DFT results

Q: What does HSE06 give for interstitial O in amorphous In-Zn oxide (In:Zn = 5:1) (at a site where it rests at charge 0 as a peroxide ion, with O bonded to In at 2.31 Å, In at 2.36 Å, In at 2.42 Å, and O bonded to Zn at 2.06 Å, In at 2.20 Å, In at 2.39 Å) (remark: a learned potential made the glass; not checked against measurements, and a related check on crystals missed; one site in one model)?
A: The (0/-2) transition level above the valence band is 1.72 eV.

Task: estimate the PBE0-D3(BJ)//ωB97X-D3(BJ) result for the gas-phase abstraction RhCl(PF3)2 + CH3 → Rh(PF3)2 + CH3Cl (remark: the same calculation in ωB97M-V missed its lab check on activation energies).
Answer: enthalpic barrier at 298 K from infinitely separated reactants along the doublet reaction path 15.7 kJ/mol